{"compound": "amorphous indium gallium oxide with an atomic In:Ga ratio of 1:5", "system": "Ga atom (bonded to 4 O; 2.62 Å from the defect) at interstitial H (charge -1; as H on metal; nearest metals Ga at 1.6 Å, Ga at 1.9 Å, Ga at 2.6 Å, Ga at 2.9 Å and Ga at 3.0 Å)", "method": "r2SCAN", "remark": "such values missed their lab check; a learned potential made the glass; usually not the lowest form at this charge", "quadrupole coupling C_Q of ⁷¹Ga [MHz]": -12.5, "field-gradient asymmetry η": 0.21}
{"compound": "amorphous gallium zinc oxide with an atomic Ga:Zn ratio of 5:1", "system": "Ga atom (bonded to 4 O; 2.98 Å from the defect) at an O vacancy (charge 0; the missing O was bonded to 3 Ga; nearest metals Ga at 1.3 Å, Ga at 1.4 Å, Ga at 3.0 Å, Ga at 3.2 Å and Ga at 3.5 Å)", "method": "r2SCAN", "remark": "such values missed their lab check; a learned potential made the glass; includes a lasting rearrangement of the glass", "quadrupole coupling C_Q of ⁷¹Ga [MHz]": 15.9, "field-gradient asymmetry η": 0.54}